{"formula": "La2IrPd", "sg": "Fm-3m", "case": "(110) surface, 7.6 Å film", "xc": "GGA-PBEsol", "surface energy [J/m²]": 0.96}
{"formula": "tetragonal Li3NbO4", "sg": "I4/mmm, no. 139", "case": "(100) slab, 6.1 Å film", "xc": "optB88-vdW", "remark": "doubtful: it includes the strain energy of another functional's geometry", "surface energy [J/m²]": 0.93}
{"formula": "orthorhombic ZrSnS4", "sg": "Imma, no. 74", "case": "(110) slab, 10.3 Å film", "xc": "MACE-MPA-0 (machine-learned potential)", "surface energy [J/m²]": 0.36}
{"formula": "monoclinic KTlS", "sg": "P21/m, no. 11", "case": "(100) slab, 11.1 Å film", "xc": "LDA", "remark": "doubtful: it includes the strain energy of another functional's geometry", "surface energy [J/m²]": 0.25}
{"formula": "monoclinic K3BAs2", "sg": "C2/c, no. 15", "case": "(110) slab, 12.6 Å film", "xc": "GGA-PBEsol", "surface energy [J/m²]": 0.24}
{"formula": "orthorhombic GaAlNAs", "sg": "Pmn21, no. 31", "case": "(100) slab, 6.9 Å film", "xc": "HISS", "remark": "doubtful: it includes the strain energy of another functional's geometry", "surface energy [J/m²]": 0.71}
{"formula": "tetragonal Li3UO4", "sg": "I4/mmm, no. 139", "case": "(100) slab, 8.9 Å film", "xc": "GGA-PBEsol", "surface energy [J/m²]": 0.69}
{"formula": "orthorhombic PdNiTe", "sg": "Pnma, no. 62", "case": "(010) slab, 5.6 Å film", "xc": "GGA-PBEsol", "surface energy [J/m²]": 1.06}
{"formula": "tetragonal MnPdAl2", "sg": "P4/mmm, no. 123", "case": "(110) slab, 6.0 Å film", "xc": "r²SCAN", "remark": "doubtful: it includes the strain energy of another functional's geometry", "surface energy [J/m²]": 1.56}
{"formula": "tetragonal MoRu3Al2", "sg": "P4/mmm, no. 123", "case": "(110) slab, 4.2 Å film", "xc": "HSE", "remark": "doubtful: it includes the strain energy of another functional's geometry", "surface energy [J/m²]": 2.66}
{"formula": "cubic AuAgSb", "sg": "F-43m, no. 216", "case": "(110) slab, 4.5 Å film", "xc": "PET-MAD-S 1.6 (machine-learned potential)", "surface energy [J/m²]": 0.64}
{"formula": "La2Ni2O5", "sg": "P42/m", "case": "(110) surface, 9.3 Å film", "xc": "HSE", "surface energy [J/m²]": 1.24}
{"formula": "hexagonal La2AgSi3", "sg": "P-6m2, no. 187", "case": "(11-20) slab, 8.4 Å film", "xc": "HSE", "remark": "doubtful: it includes the strain energy of another functional's geometry", "surface energy [J/m²]": 1.02}
{"formula": "tetragonal Nb2WSi2", "sg": "P4/mbm, no. 127", "case": "(100) slab, 9.8 Å film", "xc": "r²SCAN", "surface energy [J/m²]": 2.52}
{"formula": "monoclinic NaAsS2", "sg": "C2/c, no. 15", "case": "(001) slab, 8.2 Å film", "xc": "HSE12", "remark": "doubtful: it includes the strain energy of another functional's geometry", "surface energy [J/m²]": 0.10}
{"formula": "tetragonal RbK2H2F", "sg": "I4/mmm, no. 139", "case": "(100) slab, 7.9 Å film", "xc": "SevenNet-0 (machine-learned potential)", "surface energy [J/m²]": 0.34}
{"formula": "hexagonal Mg5Zn", "sg": "P-6m2, no. 187", "case": "(11-20) slab, 7.8 Å film", "xc": "HSE", "remark": "doubtful: it includes the strain energy of another functional's geometry", "surface energy [J/m²]": 0.70}
{"formula": "orthorhombic PuSi", "sg": "Pnma, no. 62", "case": "(001) slab, 8.4 Å film", "xc": "PET-OMat-S (machine-learned potential)", "surface energy [J/m²]": 1.21}
{"formula": "hexagonal Nb4InC2Se", "sg": "P-6m2, no. 187", "case": "(11-20) slab, 4.8 Å film", "xc": "PET-OMAD-S (machine-learned potential)", "surface energy [J/m²]": 2.08}
{"formula": "YTaO4", "sg": "Pmn21", "case": "(100) surface, 7.1 Å film", "xc": "r²SCAN+rVV10", "surface energy [J/m²]": 1.17}
{"formula": "Ba3Sr2Ca", "sg": "Cmmm", "case": "(100) surface, 9.9 Å film", "xc": "r²SCAN", "surface energy [J/m²]": 0.37}
{"formula": "tetragonal Ru2IrSi3", "sg": "P4/mmm, no. 123", "case": "(110) slab, 8.3 Å film", "xc": "r²SCAN", "surface energy [J/m²]": 0.98}
{"formula": "tetragonal Zn5SSe2Te2", "sg": "I-4m2, no. 119", "case": "(100) slab, 4.1 Å film", "xc": "r²SCAN", "surface energy [J/m²]": 0.31}
{"formula": "trigonal Ru2BiO6", "sg": "P-31m, no. 162", "case": "(11-20) slab, 5.2 Å film", "xc": "HSE", "remark": "doubtful: it includes the strain energy of another functional's geometry", "surface energy [J/m²]": 0.71}
{"formula": "tetragonal WCr4", "sg": "I4/m, no. 87", "case": "(110) slab, 9.2 Å film", "xc": "r²SCAN", "surface energy [J/m²]": 3.71}
{"formula": "MnSb2", "sg": "Pa-3", "case": "(111) surface, 7.5 Å film", "xc": "r²SCAN", "surface energy [J/m²]": 0.67}
{"formula": "trigonal MgBe2P2", "sg": "P-3m1, no. 164", "case": "(10-11) slab, 14.0 Å film", "xc": "LDA", "remark": "doubtful: it includes the strain energy of another functional's geometry", "surface energy [J/m²]": 0.87}
{"formula": "rhombohedral Ni3Cu", "sg": "R-3m, no. 166", "case": "(11-20) slab, 6.2 Å film", "xc": "r²SCAN", "remark": "doubtful: it includes the strain energy of another functional's geometry", "surface energy [J/m²]": 2.32}
{"formula": "KCNS", "sg": "Pbcm", "case": "(010) surface, 13.1 Å film", "xc": "r²SCAN", "surface energy [J/m²]": 0.21}
{"formula": "tetragonal Ba3Cu2O6", "sg": "I4/mmm, no. 139", "case": "(101) slab, 3.8 Å film", "xc": "vdW-DF-cx", "remark": "doubtful: it includes the strain energy of another functional's geometry", "surface energy [J/m²]": 1.03}
{"formula": "tetragonal LaPtPdAl2", "sg": "P4/nmm, no. 129", "case": "(100) slab, 4.4 Å film", "xc": "r²SCAN", "surface energy [J/m²]": 1.26}
{"formula": "trigonal Zr6CN2", "sg": "P-31m, no. 162", "case": "(10-10) slab, 4.9 Å film", "xc": "r²SCAN+SOC", "remark": "doubtful: it includes the strain energy of another functional's geometry", "surface energy [J/m²]": 1.99}